DFT results

N12 predicts that NdP5(001) in No. 11 (film 10.4 angstroms in thickness) has a total magnetic moment per atom of 0.52 Bohr magnetons per atom.
r2SCAN+SOC gives the (101) surface of Au2Sn in I4/mmm (10.2 Å film) (remark: doubtful) a work function Φ of 4.34 eV.
r²SCAN gives Au3In4Bi3 in P3m1 (remark: doubtful) a N(E) within ~0.2 eV of EF of 0.372 states/eV per atom.
r²SCAN predicts that PbAl2ZrO6(10-10) in No. 164 (film 9.0 angstroms in thickness) has a valence band maximum below the vacuum level of 5.18 eV.
When bulk ZnAs2 (P21/c) is measured, the band gap is 0.92 eV. HSE06 predicts that the (001) surface of ZnAs2 in P43212 (14.5 Å film) has a theoretical energy band gap of 1.84 eV.
r²SCAN predicts that a neutral Hg self-interstitial in RbLiHgF6 in No. 149 (27-atom supercell) has a maximum atomic displacement in the host lattice of 0.354 angstrom.
r2SCAN+SOC predicts that the neutral N interstitial in Rh3Pt in No. 221 (Pt-rich case, periodic cell with 32 atoms) has a formation enthalpy of 1.54 eV.
r²SCAN gives NbMn4P2 in No. 136 a N(E) within ~0.4 eV of EF of 0.913 states/eV per atom.
PBEsol gives Ru replacing Fe in VFeIrPt in No. 47 (site fraction 1/8) (remark: doubtful) a substitutional energy of 0.18 eV.
r²SCAN predicts that the neutral Ag vacancy (next to 6 Ag, 1 Al and 7 Mg) in Mg3Ag4Al in No. 166 (32-atom cell, chemical potentials of the pure elements) has a formation enthalpy of 0.66 eV.
HSE06 predicts that a film, in (001) orientation, of Ag4SnSe5 (≈8 Å thick, Sn → Ti substitution at the outermost Sn sites) has a theoretical energy band gap of 0.00 eV.
PBEsol predicts that the neutral W vacancy (4-fold site) in YAgW2O8 in No. 12 (24-atom supercell) has a net spin magnetization integrated over the cell of 2 μB and a largest local magnetic moment (spin contribution) of 0.796 μB.